A-La2O3, nickel interstitial
functional: DD-RSH-CAM
remark: a lower state may be missing; less sure for a partly filled d or f shell; r2SCAN misplaces the host's 4f levels; the host's gap may be too wide; this method missed its lab check
(4+/2+) CTL above the VBM: 1.05 eV
(4+/2+) CTL below the CBM: 5.23 eV
(2+/+) CTL above the VBM: 4.31 eV
(2+/+) CTL below the CBM: 1.97 eV
(+/0) CTL above the VBM: 4.95 eV
donor ionization energy (+/0): 1.33 eV

SiMe3F adsorbed on bare Si(100), with buckled dimers (p(2×2)), coverage 0.85 per nm², reacted: split into SiC3H9 (on Si) and F (on Si), 1 Si-F bond opened
functional: ωB97M-V//r2SCAN+rVV10
remark: the same calculation in r2SCAN+rVV10 missed its lab check; other products may be lower
reactive adsorption energy from the gas (negative if exothermic): -2.19 eV

reaction Ru(tmm)(CO)3(g) + 3 O2(g) → Ru(s) + 2 CO2(g) + 5 CO(g) + 3 H2(g), tmm: trimethylenemethane
functional: CCSD(T) with measured sublimation enthalpies
reaction enthalpy ΔH at T = 298 K: -9.95 eV

perovskite-structured CaTiO3, (001) film clamped to the lattice of SrRuO3, space group Pmn21, pseudocubic axes a ≤ b
functional: LDA
remark: the same calculation in r2SCAN+rVV10 missed its lab check; the cell is polar, so this may be a frozen ferroelectric's response; r2SCAN+rVV10 missed a lab check of how strain shifts anatase's soft mode
soft-mode frequency (E ∥ a): 124 cm-1
soft-mode frequency (E ∥ b): 124 cm-1
c-axis soft-mode frequency: 159 cm-1
relative weight of the soft mode in the phonon part of the permittivity (E ∥ a): 0.12
fractional soft-mode contribution to ε_ion along b: 0.12
ratio of the soft-mode dielectric strength to the ionic permittivity along c: 0.24

Al7BN8 (Cm), O on N's site, an ordered alloy, on the 2a site with 1 B + 3 Al neighbours at a mean 1.83 Å
functional: r2SCAN
remark: this charge state isn't settled
nearest-neighbor O-Al distance (charge state -1): 1.81 Å
oxygen displacement from the lattice site in the -1 charge state: 0.49 Å

zinc-blende GaAs (F-43m), Zr on Ga's site
functional: DD-RSH-CAM
remark: this method missed its lab check on levels
zero-phonon line energy E_ZPL for capture of a hole by the defect with charge 0: 1.10 eV
Franck–Condon relaxation energy on hole trapping by the 0 charge state: 0.11 eV
emission maximum assuming radiative hole capture by a center of charge 0: 0.99 eV
full width at half maximum of the emission band at 300 K for hole capture at charge 0: 0.18 eV

breaking of the germanium–germanium bond in Ge(GeH3)(OH)2-GeH3 (a molecular model of germanium) by the HF2⁻ anion with the NH4⁺ cation in water, direct mechanism with no adduct intermediate, 3 additional explicit waters, preformed etchant complex at 1 mol/L
functional: ωB97M-V/SMD//B3LYP-D4
remark: this method missed its lab check
electronic energy ΔE of the prereaction complex referenced to the free reactants: -50.4 kJ/mol
electronic energy of the first transition state relative to the separated reactants (Ge-F forms and Ge-Ge breaks): 54.5 kJ/mol
electronic energy of intermediate IM (target bond cleaved, entering group bonded to the central atom) measured from the separated-reactant limit: 51.5 kJ/mol
ΔE_elec of the H-transfer transition state TS2 vs. separated reactants: 59.8 kJ/mol
product complex (PC) electronic energy relative to infinitely separated reactants: -50.6 kJ/mol

3C-SiC, titanium replacing carbon, q = +2, Ti relaxed off-site to a vacancy–interstitial-like geometry, no electron–phonon scattering, defect density 1e20 cm⁻³
functional: HSE06 (partly with r2SCAN force constants) + T-matrix and Boltzmann transport
remark: the same calculation in r2SCAN missed its lab check on dopants that give free carriers; the defect's scattering is probably a little low; may not be converged in the phonon mesh; from a small supercell, whose images affect the defect strongly
lattice thermal conductivity at 300 K with defect scattering from force-constant changes only: 214 W m⁻¹ K⁻¹